- rhombohedral C₆Sr (space group R-3m, #166): HSE06 mean atomic volume 11 Å³/atom
- tetragonal NNi₆Zn₂ (space group P4/mmm, #123): SevenNet-0 (machine-learned potential) VRH shear modulus G 56.36 GPa, E_VRH 153.9 GPa, elastic stiffness constant C11 262.9 GPa, elastic stiffness constant C12 155.1 GPa, elastic stiffness constant C13 159.3 GPa, elastic stiffness constant C33 241.7 GPa
- monoclinic AlGa₃P₂Sb₂ (space group C2, #5): LDA (remark: doubtful: it includes the strain energy of another functional's geometry) E_f -0.3 eV/atom
- dhcp Pd: PET-MAD-S 1.6 (machine-learned potential) (remark: without LO-TO splitting) highest-frequency Γ mode without LO–TO splitting 220 1/cm